DFT results

| crystal | space group | case | functional | remark | result |
|---|---|---|---|---|---|
| orthorhombic Mo2S3Te | Pmc21 | - | TASK | - | mh* (harmonic average over directions) 0.938 mₑ |
| tetragonal Pd9Sn2Bi intermetallic | P4/mmm | Pb_{Sn}, 1 out of 4 | HSE | - | N(E) within ~0.4 eV of EF 0.266 states/eV per atom |
| monoclinic In2Al5As6Sb | Cm | - | HSE | - | calculated largest energy gap near the Fermi level 1.692 eV; calculated HOMO-LUMO gap 1.692 eV |
| hexagonal TiCrIr6 intermetallic | P-6m2 | Fe_{Ir} (site 2 of 2), 1 out of 18 | r²SCAN | - | lattice constant a 5.425 Å; cell length c 4.353 Å; ⟨dNN⟩ (dopant site, 12-fold coordination) 2.704 Å; ΔV_atom/V_atom 0.279 % |
| tetragonal ScTi2Ir9 intermetallic | P4/mmm | V_{Ir}[0] (site 1 of 4), calculated in a cell of 48 atoms | HSE | - | N(E) within ~0.4 eV of EF 0.626 states/eV per atom |
| Sr2CuSi | R3m | - | GGA-PBEsol | - | lowest zone-centre optic mode frequency (negative when imaginary) 74.90 cm-1 |
| cubic Y2FeGa6 intermetallic | Fm-3m | (111) facet, 4.9 Å thick film | r²SCAN | doubtful | near-EF spin polarization 39.95 % |
| monoclinic vanadium molybdenum arsenide (VMoAs4) | Cm | (010) facet, 9.8 Å thick film | HSE | doubtful: it includes the strain energy of another functional's geometry | E_surf 1.52 J/m² |
| monoclinic In4N3P | Pm | S_{N} (site 2 of 3), 1 out of 12 | MACE-MPA-0+D3(BJ) (machine-learned potential) | - | substitutional energy -0.46 eV |
| trigonal scandium indium nitride (ScInN2) | P3m1 | (11-20) facet, 3.6 Å thick film | r2SCAN+D3(BJ)-ATM | - | electron affinity (EA) 2.94 eV |
| orthorhombic Sr3Mg3In8 intermetallic | Immm | Y_{Sr} (17-fold site), Y doping level: 16.7% | GGA-PBEsol | - | N(E) within ~0.4 eV of EF 0.373 states/eV per atom |
| B4AlSbP2As2 | Imm2 | - | SCAN | - | calculated electronic band gap 0.00 eV |
| Ni2SnTe2 | P63/mmc | - | TM | - | calculated electronic band gap 0.00 eV |
| monoclinic gadolinium oxide (GdO2) | C2/m | - | GGA-PBEsol | - | maximum site-projected spin moment 6.849 Bohr magnetons |
| tetragonal MgTi2Nb intermetallic | P4/mmm | (110) facet, 11.7 Å thick film | GGA-PBEsol | - | work function 4.31 eV |
| monoclinic tantalum chromium selenide (Ta2CrSe6) | C2/m | - | r2SCAN+rVV10 | - | N(E) within ~0.2 eV of EF 0.289 states/eV per atom; near-EF spin polarization -43.89 %; maximum site-projected spin moment 2.934 Bohr magnetons |
| monoclinic tungsten gallium aluminum germanide (W3GaAl3Ge2) | C2 | (001) facet, 6.7 Å thick film | optPBE-vdW | - | work function 4.42 eV |
| monoclinic B8C4SeS3 | C2 | - | MACE-MPA-0 (machine-learned potential) | - | volume per atom 9.5 A^3/atom |
| orthorhombic lanthanum chromium sulfide (LaCrS3) | Pnma | (001) facet, 6.5 Å thick film | HSE | - | ionization energy 5.21 eV |
| trigonal tantalum tungsten nitride (Ta2WN3) | P31m | Mo_{Ta}, 1 out of 12 | DFT-LDA | doubtful: it includes the strain energy of another functional's geometry | substitutional energy 1.93 eV |
| orthorhombic lanthanum gallium selenide (LaGaSe2) | Cmcm | - | GGA-PBEsol | - | N(E) within ~0.2 eV of EF 0.146 states/eV per atom |
| ZnHg7Se2Te4S2 | P1 | - | GGA-PBEsol | - | mixing energy relative to Zn4SeTe2S and Hg4SeTe2S in the Cm structure 5.770 meV atom⁻¹ |
| tetragonal strontium iridium gallium silicide (Sr2Ir2GaSi) | P4mm | As_{Si}, 1 out of 4 | r²SCAN | - | lattice constant a 4.238 Å; cell length c 7.786 Å; ⟨dNN⟩ (dopant site, 4-fold coordination) 2.494 Å; ΔV_atom/V_atom 0.345 % |
| KHg2AlS4 | I222 | - | r2SCAN+D3(BJ)-ATM | - | E_form -0.92 eV per atom |